{"formula": "Ba6GaI5", "sg": "No. 12", "xc": "r2SCAN+rVV10", "Ba 5p PDOS per atom integrated over occupied states": 6.0, "occupied Ba 5p band centre relative to E_F [eV]": -14.92, "Ga 4s PDOS per atom integrated over occupied states": 1.6, "occupied Ga 4s band centre relative to E_F [eV]": -5.16, "Ga 4p PDOS per atom integrated over occupied states": 3.9, "occupied Ga 4p band centre relative to E_F [eV]": -0.65}
{"formula": "La2Au4AlGe3", "sg": "No. 115", "xc": "r²SCAN", "ε_2^inter(3 eV)": 13, "ε_2^inter(5 eV)": 7.7}
{"formula": "CeRuH6", "sg": "No. 166", "xc": "r²SCAN", "average electron effective mass [m_e]": 18.00}
{"formula": "Rb2TlSb", "sg": "No. 11", "xc": "r2SCAN+rVV10", "density-of-states mass of conduction electrons [m_e]": 1.1, "effective density of states in the conduction band at 300 K [cm^-3]": 2.8e+19, "energy separation to the next conduction band [eV]": 0.27, "effective hole mass [m_e]": 1.2, "DOS effective mass m*_DOS (holes) [m_e]": 3.4, "N_v at 300 K [cm^-3]": 1.5e+20}
{"formula": "GeO", "sg": "No. 57", "xc": "GW (G0W0 from r2SCAN)", "calculated min. direct gap [eV]": 4.09, "renormalisation factor Z at the valence-band maximum": 0.77, "Z_CBM": 0.81, "calculated electronic band gap E_g with SOC included [eV]": 3.58, "calculated minimum direct band gap with spin-orbit coupling [eV]": 4.08}
{"formula": "Cu4ZnSn", "sg": "No. 216", "xc": "r²SCAN", "perceptual lightness L*": 86, "a* value": 4, "CIELAB b* (+ yellow, − blue)": 2, "C* (CIELAB color)": 5}
{"formula": "RbKNaAs", "sg": "No. 164", "xc": "r2SCAN+rVV10", "NN Na–As separation [angstrom]": 3.09, "NN K–As separation [angstrom]": 3.48, "NN Rb–K separation [angstrom]": 3.54}
{"formula": "Rb2OsBrCl6", "sg": "No. 2", "xc": "r2SCAN+rVV10", "NN Os–Cl separation [angstrom]": 2.28, "NN Rb–Cl separation [angstrom]": 3.37, "NN Br–Cl separation [angstrom]": 3.49}
{"formula": "LaPd4Au", "sg": "Cmmm", "xc": "r²SCAN", "real relative permittivity (n² − k²) at 633 nm": -2.4, "absorptive part ε_2 of the complex permittivity for 633 nm light": 26}
{"formula": "FrBiF6", "sg": "No. 148", "xc": "r²SCAN", "Bi 6s PDOS per atom integrated over occupied states": 0.9, "band center ε_6s − E_VBM of occupied Bi states [eV]": -7.34, "Bi 6p PDOS per atom integrated over occupied states": 0.8, "band center ε_6p − E_VBM of occupied Bi states [eV]": -2.84, "F 2p PDOS per atom integrated over occupied states": 5.6, "band center ε_2p − E_VBM of occupied F states [eV]": -0.95}
{"formula": "Sc5TiAs6", "sg": "C2/m", "xc": "r²SCAN", "volume per atom [A^3/atom]": 20}
{"formula": "Pd5Ag", "sg": "No. 65", "xc": "r²SCAN", "ε_2^inter(3 eV)": 9.4, "ε_2^inter(5 eV)": 5.0}